[HSE06] triclinic Co2S3O12 in P-1, No. 2: calculated direct band gap = 2.59 eV
[HSE06] hexagonal SiP2O7 in P6_3/m, No. 176: calculated direct band gap = 8.19 eV, calculated E_g^SOC = 8.18 eV
[r2SCAN] tetragonal V2YTbO8 in I-4m2, No. 119 (remark: 4f levels left out): calculated direct band gap = 3.34 eV
[r2SCAN] PbCu2(SeO3)3 in P-1: calculated direct band gap = 1.35 eV, calculated E_g^SOC = 1.33 eV
[r2SCAN+rVV10] tetragonal SnCdCs2Se4 in I-42m, No. 121: calculated direct band gap = 2.16 eV, calculated E_g^SOC = 2.03 eV
[HSE06] tetragonal PtPm2BaO5 in P4/mbm, No. 127 (remark: 4f levels left out): calculated direct band gap = 3.98 eV, calculated E_g^SOC = 3.69 eV, calculated lowest direct bandgap including spin-orbit interaction = 3.82 eV
[HSE06] MgCdS2 in P3m1: calculated direct band gap = 3.02 eV, calculated E_g^SOC = 3.01 eV
[HSE06] tetragonal MoLi6N4 in P4_2/nmc, No. 137: calculated direct band gap = 3.89 eV, calculated E_g^SOC = 3.84 eV